Simulation summary

Compound & Case & Theory & Distance between the Au-Cu neighbours that the load stretches most (at the highest stress) [Å] & Radius of the largest void, to the nearest nucleus (at the highest stress) [Å] & Largest lateral slip between neighbouring atoms (at the highest stress) [Å] \\
\hline
substitutional Au at the Σ5(210)[001] symmetric tilt grain boundary in fcc Cu & one Au atom per 0.14 nm² of boundary, pulled along its normal at 0 K with the lateral lattice held, 30-site bicrystal 3.6 Å across at its narrowest with boundaries 12 Å apart, strain counted from the clean bicrystal's length & r2SCAN & 3.50 & 2.3 & 0.1 \\